Computed values

AsO₄Sc (Cmcm) by SevenNet-l3i5 (machine-learned potential) → G_VRH 45.14 GPa, polycrystalline Young's modulus (Hill) 112.9 GPa, highest zone-center phonon frequency of the computed cell 874.5 1/cm, ν (Hill average) 0.251, aggregate compressional wave velocity VP 5.976 km s⁻¹, transverse acoustic velocity vT in polycrystalline form 3.448 km s⁻¹
In4Ga4Se7Te (Pm), Pb substituting for In (site 1 of 4), 1 in 8 by r2SCAN0 → calculated widest DOS gap near the Fermi level EF 0.340 eV, calculated E_gap (HOMO-LUMO) 0.000 eV
LiNbO3-type O₃TiZn (R3c), tungsten replacing titanium, 1 in 8 by GGA-PBEsol → net spin magnetic moment per cell 1.998 μB
Zn6SeTe5 (Pmm2), Cd substituting for Zn (site 1 of 4), 1 in 12 by GGA-PBEsol → ΔE_sub 0.13 eV
Hf3AlN (Cmcm), Ru substituting for Hf (15-fold site), 1 in 18 by TASK → DOS near EF (about ±0.4 eV) 0.413 states/eV per atom
Al₄AsP₂Sb (I4̄), silicon replacing phosphorus (site 1 of 2), 1 in 8 by HSE → calculated E_gap (HOMO-LUMO) 0.000 eV, largest local spin magnetic moment μ_spin 0.170 μB
cubic SrTiO3 (Pm-3m), Au substituting for Ti, 25% Au by r²SCAN (remark: doubtful) → per-atom volume change ΔV/V0 2.885 %
RuCo2AlC (P4/mmm) by GGA-PBEsol → unit cell dimension a 3.703 Å, lattice constant c 3.956 Å
IrO₁₂Y₆ (R3̄), neutral vacancy on the oxygen sublattice (next to 4 Y), 38-atom cell, from the pure elements by HSE → formation energy 1.70 eV
RuPd2NiGe2 (P42/nmc), (100) surface, 3.7 Å film by r²SCAN → surface energy per unit area 1.57 J/m^2
Bi₂ILaO₄ (P4/mmm), neutral iodine-on-bismuth antisite defect, 32-atom cell by M06-2X → calculated widest DOS gap near the Fermi level EF 5.074 eV, calculated E_gap (HOMO-LUMO) 5.074 eV
Y9Al3N2 (P-3m1) by DFT-LDA → DOS near EF (about ±0.4 eV) 0.670 states/eV per atom